Compound & Symmetry & Functional & Result \\
\hline
Ca1 F12 Sb2 & P-1, No. 2 & r2SCAN+rVV10 & effective mass of electrons at an angle of 4° to [111] 0.86 mₑ; effective mass of electrons at an angle of 29° to [110] 0.89 mₑ; electron effective mass m_e* at 17° from a 0.90 mₑ \\
Ba1 Mo8 O24 Sr7 & P2, No. 3 & r2SCAN+U & m_e* along a 0.55 mₑ; electron effective mass along the b axis 6.8 mₑ; effective electron mass in the c direction 23 mₑ \\
C7H10Al3FNO12P3 & P-1, No. 2 & r2SCAN+rVV10 & electron effective mass m_e* at 6° from a 45 mₑ \\
Ca2GeP2 & Cmc21 & r2SCAN & m_e* along a 0.14 mₑ; effective electron mass in the c direction 0.95 mₑ; electron effective mass along the b axis 1.5 mₑ \\
Bi1 O7 Pr3 & Cmcm, No. 63 & r2SCAN & electron effective mass along the b axis 0.66 mₑ; m_e* along a 0.74 mₑ; effective electron mass in the c direction 0.81 mₑ \\
CdHfO3 & Pnma & r2SCAN & effective electron mass in the c direction 0.32 mₑ; electron effective mass along the b axis 0.34 mₑ; m_e* along a 0.39 mₑ \\
Fr3RuH7 & Fmm2 & r2SCAN & electron effective mass along the b axis 0.29 mₑ; effective electron mass in the c direction 0.93 mₑ; m_e* along a 1.0 mₑ \\
Cl9 Mg2 Mn1 Rb3 & P-3m1, No. 164 & r2SCAN+U+rVV10 & in-plane (ab) electron effective mass 1.0 mₑ; effective electron mass in the c direction 1.1 mₑ \\
Sr2MnTaO6 & C2/m & r2SCAN+U & electron effective mass along the b axis 0.70 mₑ; effective mass of electrons at an angle of 2° to [101] 0.72 mₑ; effective mass of electrons at an angle of 2° to [10−1] 5.1 mₑ \\
Ca1 Cr3 O13 P3 & P2_1/m, No. 11 & r2SCAN+U & m_e* along a 1.4 mₑ; electron effective mass along the b axis 7.8 mₑ \\
SrCa2Sc6O12 & P-3 & r2SCAN & in-plane (ab) electron effective mass 34 mₑ; effective electron mass in the c direction 0.34 mₑ \\
C14H20O2 & P-1, No. 2 & r2SCAN+rVV10 & electron effective mass m_e* at 12° from a 2.3 mₑ; electron effective mass at 18° from c* 12 mₑ; electron effective mass at 19° from the b axis 25 mₑ \\